PBEsol run on OH-terminated α-cristobalite SiO₂(101) with 4.9 single Si-OH groups per nm², band of the rock of CH3 bonded to N (mixed with the antisymmetric N-C stretch of CH3 bonded to N; the 2nd highest in wavenumber of 3 such; one mode per cell) at the reacting site before the step O-Hf(C5H5)(NMe2)(OH)* + H2O → O-Hf(C5H5)(OH)2* + HNMe2 (earlier: HfCp(NMe2)3 binds at O-H and loses NMe2 as HNMe2, then H2O replaces the grafted group's NMe2 with OH, releasing HNMe2), cell area 1.6 nm² (remark: such values missed their lab check in r2SCAN+rVV10) finished: harmonic wavenumber = 1106 cm-1
PBEsol run on RuAl [Pm3̄m, no. 221], randomly distributed substitutional Ru on Al sites, 6% Al-site defects, equivalent to 2.8 in every 100 lattice sites, spins initialized ferromagnetically finished: root-mean-square displacement of the atoms from their lattice sites = 0.03 Å, largest principal strain against the perfect crystal at equal volume (in any cell, uncertain by up to 2 points) = 0.1 %
r2SCAN run on RuSi [Pm3̄m, no. 221], shear plane (110), shear direction [001], constant isotropic confining pressure 8 GPa, all other stresses relaxed, stress and strain zeroed after pressurization (remark: past the first instability in r2SCAN) finished: distance between the Ru-Si neighbours that the load stretches most (at 35% shear strain) = 3.133 Å
B2GP-PLYP-D3(BJ)//ωB97X-D3(BJ) run on gas-phase dissociation SeCl(NHtBu) → Se(NHtBu) + Cl (remark: not checked against measurements) finished: bond dissociation energy at 0 K = 2.48 eV
B3LYP-D4/C-PCM run on second intermediate in the aqueous cleavage of the Si-Si bond of SiF-Si at a corner of a ten-atom cage cut from silicon and capped with H, as on a (111) face (a cluster model of silicon) by water (helped by NH3), 3 further explicit waters, etchant at 1 mol/L, associative path; at this point: with the bond broken and a new group on the center finished: Si-Si distance (bond to the leaving group) = 2.952 Å, Si-O distance (new bond) = 1.675 Å, angle between the new bond and the bond to the leaving group = 86 degrees
r2SCAN+rVV10 run on adsorbate-free rutile GeO₂(110), etch step CH3F(g) → CH3 (on 1 O) + F (on 1 Ge) (CH3F breaking its C-F bond), 1.07 nm² surface cell (remark: sensitive to the slab's thickness) finished: highest occupied level of the slab (before the step, relative to vacuum) = -8.28 eV, lowest unoccupied level of the slab (before the step, relative to vacuum) = -6.02 eV, change in the cell's outward dipole (at the transition state, from the surface before the step) = 0.79 e Å
r2SCAN run on Si dangling bond (backed by three O) with added O near the interface of SiO2 on Si0.75Ge0.25(110) strained to Si, 4.3 Å from interface 2 on the amorphous SiO₂ side (remark: one site in one model; the site was built around H, so may be tight; a lower structure may be missing; not checked against measurements) finished: passivation reaction energy (negative if exothermic) exchanging atoms with O2 molecules (Fermi level at mid-gap of Si0.75Ge0.25) = -3.19 eV, passivation reaction energy (negative if exothermic) from H2O, releasing H2 (Fermi level at mid-gap of Si0.75Ge0.25) = -0.71 eV
RPBE run on a single Ir adatom on Ag(100) (remark: the same calculation in r2SCAN+rVV10 missed its lab check on metal adatoms; functionals disagree on its spin) finished: adsorption energy from the free atom (negative if bound) = -3.267 eV
r2SCAN+rVV10 run on LaF₃(0001) surface, ligand transfer F* + AlCl(CH3)2 → Cl* + AlF(CH3)2, which hands Cl to a top La atom (originally bonded to 9 F; already with 1 Cl in place of as many F), 1.33 nm² surface cell (remark: other bonds change too; the ligand ends on another atom) finished: zero-point correction to the reaction energy (from the separated reactants to the separated products) = 0.01 eV
r2SCAN+rVV10 run on otherwise H-terminated Si₀.₂₅Ge₀.₇₅(001)-(2×1), gain peak (mostly the antisymmetric stretch of H bonded to B and Si) in the infrared difference spectrum (after less before, reacting groups only, field normal to the surface, 20 cm-1 line width) of the step B2H6(g) → BH3* + BH3(g) (at the two atoms of one dimer (bare Si and bare Si)), cell area 2.5 nm² (remark: not checked against measurements; the product may have lower forms) finished: infrared intensity gained (per cell, as that of one line of the same height) = 2.6 km/mol
HSE06 ΔSCF run on amorphous SiO2 on amorphous InGaZnO4 (model 2), Si atom (bonded to 4 O at 1.58 to 1.77 Å; 3.1 Å from the defect's centre; 5.5 Å into the amorphous SiO2 from the interface) at an O vacancy with added H (charge +3; 4.6 Å into the amorphous SiO2 from the interface) in a stack (remark: atoms' shifts narrowly missed their lab check; one small model of the interface; includes a wider rearrangement of the stack; atoms move off their sites; the passivant doesn't stay bonded at the defect; the frozen core made Si's shifts 12% too large in test molecules) finished: core-level Si 2p binding-energy shift (relative to the same atom without the defect) = 2.53 eV
RPBE//r2SCAN+rVV10 run on HfF4(100) with one added HfF4 unit, reaction Hf* + 4 F* + 3 H2(g) → HfH3F(g) + 3 HF(g) at the added Hf atom (originally bonded to 6 F), 1.52 nm² cell (remark: r2SCAN+rVV10 missed its lab check on which materials etch) finished: overall reaction energy per atom removed = 6.36 eV
DD-PBE0 on HSE06 geometries run on rutile SnO2 [P42/mnm], Mo on Sn's site, charge 0, spin 1, about C2h symmetry, nucleus: Mo with 6 O at 2.01 to 2.06 Å, part of the defect and with the most spin finished: net spin on the atom (in its Voronoi cell) = 1.616 electrons
r2SCAN run on interstitial H in amorphous In-Ta oxide (In:Ta = 5:1), charge +1, as a hydroxyl whose O is bonded to In at 2.18 Å, In at 2.26 Å, In at 2.40 Å, with the next O 1.94 Å from H (remark: a learned potential made the glass; this method's wavenumbers just missed their lab check) finished: harmonic O-H stretch wavenumber = 3440 cm-1, O-H bond length = 0.983 Å, Bader charge of H = 0.61 e
rev-vdW-DF2 run on the reaction Pt(CH3)2(Cp)* → Pt(CH3)2* + (Cp)* on Si-terminated PtSi(011) (axes b < a < c) (remark: the barrier may be too low, as DFT didn't follow the whole path) finished: magnitude of the transition state's imaginary frequency (rigid slab) = 54 cm-1, net Bader charge on the adsorbate in the transition state = -1.49 e, zero-point correction to the forward barrier = -0.04 eV
rev-vdW-DF2 run on atomic Si adsorbed on Al/Cu-terminated η2-CuAl(001) (axes b < c < a) finished: net Bader charge on the adsorbate = -1.18 e, work function change on adsorption (one adsorbate per 1.23 nm²) = 0.27 eV, highest harmonic wavenumber of the adsorbate = 238 cm-1
one-shot HSE06 on r2SCAN+rVV10 orbitals and geometries run on substrate-free TiO₂ film (tetragonal rutile, P42/mnm) with (110) orientation and 6 layers of cations, 2×1, bare, 1 Zr for Ti per cell (38 Å²), dopants in the cation layer just beneath the outermost one (remark: not checked against measurements) finished: solution energy (taking up monoclinic ZrO2 and giving off rutile TiO2) = 0.556 eV per Zr
r2SCAN run on 4H-SiC [P6₃mc, no. 186], complex formed by substitutional aluminum on the silicon site and substitutional vanadium on the silicon site, global-minimum configuration found for each charge state (remark: not checked against measurements) finished: relaxation volume (charge -1, Fermi level at the valence band top) = 7.5 Å³, relaxation volume (charge -1, Fermi level at the conduction band bottom) = 7.1 Å³, slope of the formation energy with tensile biaxial strain in the (001) plane (charge -1, Fermi level at the valence band top) = -197 meV/%, slope of the formation energy with tensile strain under uniaxial stress along [100] (charge -1, Fermi level at the valence band top, minimum over orientations) = -83 meV/%, slope of the formation energy with tensile strain under uniaxial stress along [100] (charge -1, Fermi level at the valence band top, maximum over orientations) = -69 meV/%
r2SCAN+rVV10//rev-vdW-DF2 run on the reaction HCl* → Cl* + H* on Al/Cu-terminated θ-CuAl2(101) (remark: not checked against measurements) finished: reaction energy (each species adsorbed separately) = -1.88 eV
r2SCAN run on Nb₂N [P3̄1m, no. 162], substitutional cadmium on the niobium site (Cd(Nb)) finished: Bader charge of Cd = 0.14 e, magnetic moment of Cd = 0 μB, relaxation volume = 3.6 Å³, shortest Cd-N distance = 2.35 Å, shortest Cd-Nb distance = 2.94 Å
HSE06 run on BN [F-43m], Cu on B's site, charge +1, spin 3/2, about Td symmetry, nucleus: B with 4 N at 1.55 to 1.56 Å, 5.13 Å from the atom with the most spin, mean of 12 alike (remark: in a test radical the isotropic part was over 25% off the all-electron value) finished: isotropic ¹¹B hyperfine coupling a = 0.11 MHz, axial ¹¹B hyperfine coupling b (A∥ = a + 2b) = 0.29 MHz
r2SCAN+rVV10 run on Nb_4 adsorbed on pristine CoSi₂(111) with an outermost Si-Co-Si trilayer, no reaction with the surface (remark: this method missed its lab check; rests on an intact structure that is metastable against reacting with the surface; the flat form isn't level) finished: energy of the heaped or upright form less the flat-lying form = 1.06 eV
r2SCAN on HSE06 geometries run on α-Al2O3 [R-3c], Ga on Al's site next to N on O's site, charge +2, spin 1/2, about C1 symmetry, nucleus: O with 1 N at 1.44 Å and 3 Al at 1.87 to 2.15 Å, 1.44 Å from the atom with the most spin finished: quadrupole coupling eQVzz/h of ¹⁷O = -13.3 MHz, net spin on the atom (in its Voronoi cell) = 0.065 electrons
r2SCAN+rVV10 on rev-vdW-DF2 geometries run on diamond(111), with one H on each top C atom, ordered monolayer of the alkyne C10H18 (C-H* + R-C≡CH → C-CH=CHR*, R = octyl), 4.56 molecules per nm², 1 per cell (remark: this kind of calculation missed its lab check; such changes were mostly too negative) finished: change in work function on coating (the step in the vacuum level, with no band bending) = -0.45 eV